First-principles data

| compound | symmetry | case | method | remark | result | observed |
|---|---|---|---|---|---|---|
| rhombohedral TiInO₃ | R3c | - | r2SCAN | - | average DOS within approximately ±0.2 eV of the Fermi level 0.583 states/eV per atom | - |
| Zr₂CSn MAX phase | P6₃/mmc | -0.75% biaxial strain parallel to (0001) | RPBE | - | average DOS within approximately ±0.2 eV of the Fermi level 0.406 states/eV per atom | - |
| MgW | Cmmm | -2% biaxial strain in the (010) plane | r2SCAN | - | average DOS within approximately ±0.2 eV of the Fermi level 0.508 states/eV per atom | - |
| orthorhombic WC | Cmcm | - | PBE | - | average DOS within approximately ±0.2 eV of the Fermi level 0.420 states/eV per atom; mean magnitude of the group velocity on the Fermi surface 7.200 10⁵ m/s | - |
| tetragonal Sr₂NbTiO₆ | P4/mmm | - | RPBE+U | - | average DOS within approximately ±0.2 eV of the Fermi level 0.202 states/eV per atom | - |
| SnGe6Si | Cm | - | LDA | - | average DOS within approximately ±0.2 eV of the Fermi level 0.046 states/eV per atom | - |
| Au4InBi | P-6m2 | at 8 GPa | PBE | - | average DOS within approximately ±0.2 eV of the Fermi level 0.337 states/eV per atom | - |
| hexagonal Fe₃Al | P6₃/mmc | 12 GPa | revTPSS | - | average DOS within approximately ±0.2 eV of the Fermi level 0.722 states/eV per atom; electron spin polarization in an energy window around EF -0.78 %; largest single-site spin moment (m_max) 2.108 Bohr magnetons | Fe3Al (bcc, CsCl superlattice) at ambient pressure: ordered moment = 2.14 μB (for Fe, Fe II site) |
| monoclinic HfNb₃Si₃Ge | Pm | - | LAK | - | average DOS within approximately ±0.2 eV of the Fermi level 0.516 states/eV per atom | - |
| stannite-type Cu₂CoSnSe₄ | - | +2.4% biaxial strain parallel to (110) | PBEsol | doubtful: the k-mesh, or the interpolation on it, may be too coarse | average DOS within approximately ±0.2 eV of the Fermi level 0.505 states/eV per atom | - |
| monoclinic PdNiGe₂ | P2₁/m | +1.5% biaxial strain parallel to (010) | vdW-DF-cx | - | average DOS within approximately ±0.2 eV of the Fermi level 0.357 states/eV per atom | - |
| tetragonal Pt₂CuAl | P4/mmm | +3.6% uniaxial strain parallel to [001] | r²SCAN+rVV10 | - | average DOS within approximately ±0.2 eV of the Fermi level 0.218 states/eV per atom | - |
| tetragonal ZrTaCN | P4/mmm | - | WC | - | average DOS within approximately ±0.2 eV of the Fermi level 0.331 states/eV per atom; mean magnitude of the group velocity on the Fermi surface 8.682 10⁵ m/s | - |
| Nb3Mo2CN4 | Amm2 | - | r2SCAN | - | average DOS within approximately ±0.2 eV of the Fermi level 0.197 states/eV per atom | - |
| tetragonal ScAg₂ | I4/mmm | - | r²SCAN+rVV10 | - | average DOS within approximately ±0.2 eV of the Fermi level 0.382 states/eV per atom | - |
| TaSiC2 | P63mc | - | MS2 | - | average DOS within approximately ±0.2 eV of the Fermi level 0.349 states/eV per atom | - |
| cubic LuIn₃ | Pm3̄m | - | r2SCAN | doubtful | average DOS within approximately ±0.2 eV of the Fermi level 0.389 states/eV per atom | - |
| L11 NiCu | R-3m | - | PW91 | doubtful | average DOS within approximately ±0.2 eV of the Fermi level 0.841 states/eV per atom | - |
| AuBe5-type ZrNi5 | F-43m | - | WC | - | average DOS within approximately ±0.2 eV of the Fermi level 1.198 states/eV per atom; electron spin polarization in an energy window around EF -20.38 %; largest single-site spin moment (m_max) 0.228 Bohr magnetons | - |
| trigonal HfZr₂N₃ | P3̄m1 | -2% biaxial strain parallel to (0001) | RPBE | - | average DOS within approximately ±0.2 eV of the Fermi level 0.286 states/eV per atom | - |
| monoclinic TaMo₃CN | Cm | +1.5% biaxial strain parallel to (001) | PBEsol | - | average DOS within approximately ±0.2 eV of the Fermi level 0.572 states/eV per atom; strain-induced change in total energy 7.357 meV atom⁻¹; mean in-plane stress (negative in compression) 6.287 GPa | - |
| tetragonal MoB | I4₁/amd | -1.2% biaxial strain parallel to (110) | LDA | - | average DOS within approximately ±0.2 eV of the Fermi level 0.313 states/eV per atom; strain-induced change in total energy 7.170 meV atom⁻¹; mean in-plane stress (negative in compression) -9.511 GPa | - |
| monoclinic CuNi₃Sn₂Bi | Cm | uniaxial ε_[001] = +2%, ε⊥ = 0 | PBE | - | average DOS within approximately ±0.2 eV of the Fermi level 0.596 states/eV per atom; strain-induced change in total energy 2.892 meV atom⁻¹; σ_uniaxial (tensile > 0) 2.448 GPa | - |
| HfZrTaSe₆ | - | nanosheet, +0.75% in-plane biaxial strain | PBE | - | average DOS within approximately ±0.2 eV of the Fermi level 0.313 states/eV per atom | - |
| orthorhombic W₂Co₂CuAl₃ | Pmmm | -1.5% biaxial strain parallel to (100) | r²SCAN+rVV10 | - | average DOS within approximately ±0.2 eV of the Fermi level 0.720 states/eV per atom | - |
| hexagonal Ti₂InN | P6₃/mmc | -1.5% uniaxial strain parallel to [112̄0] | PBEsol | - | average DOS within approximately ±0.2 eV of the Fermi level 0.523 states/eV per atom; strain-induced change in total energy 2.213 meV atom⁻¹; σ_uniaxial (tensile > 0) -3.466 GPa | - |
| tetragonal RuCoSi₂ | P4/mmm | - | PBE | - | average DOS within approximately ±0.2 eV of the Fermi level 0.460 states/eV per atom | - |
| cubic ZrNbF₆ | Fm3̄m | with the lattice vectors of ZrVF₆ | PBE | - | average DOS within approximately ±0.2 eV of the Fermi level 0.972 states/eV per atom | - |
| cubic perovskite BaMoO₃ | - | -1% biaxial strain parallel to (110) | TPSS | doubtful: the k-mesh, or the interpolation on it, may be too coarse | average DOS within approximately ±0.2 eV of the Fermi level 0.365 states/eV per atom | - |
| Cr2PI | Pmn21 | - | PBE | - | average DOS within approximately ±0.2 eV of the Fermi level 0.673 states/eV per atom; largest single-site spin moment (m_max) 3.082 Bohr magnetons | - |
| NbH | I4/mmm | - | PBEsol | - | average DOS within approximately ±0.2 eV of the Fermi level 0.533 states/eV per atom; mean magnitude of the group velocity on the Fermi surface 4.809 10⁵ m/s | - |
| tetragonal Hf₂Nb₂CrN₅ | I4/mmm | - | PBE | - | average DOS within approximately ±0.2 eV of the Fermi level 0.440 states/eV per atom; electron spin polarization in an energy window around EF 14.25 %; largest single-site spin moment (m_max) 2.181 Bohr magnetons | - |